Simulation summary

1. MgHgIn2 (space group P4/mmm): r2SCAN+rVV10 spin polarisation of the current, negative for the minority spin 0.00 %, root-mean-square Fermi velocity 13.95 10⁵ m/s, lowest plasma frequency of any direction 9.35 eV, resistivity times mean free path 8.0 10⁻¹⁶ Ω m², resistivity times mean free path, along the best axis 7.9 10⁻¹⁶ Ω m², resistivity times mean free path, along the worst axis 8.3 10⁻¹⁶ Ω m²
2. ordered W$_{0.5}$Mo$_{0.5}$(111) (space group Cmmm): r²SCAN work function 4.71 eV
3. AgTmPo$_2$ (space group P$\bar{3}$m1): r2SCAN+rVV10 density 9.68 g/cm³, energy above competing phases 34 meV/atom
4. Ni$_9$Fe (space group P4/m): phonons alone in PBEsol, with the spins held in order, at 300 K phonon-limited resistivity at 300 K 2.01 μΩ cm, phonon-limited mean free path of electrons at 300 K 71.5 nm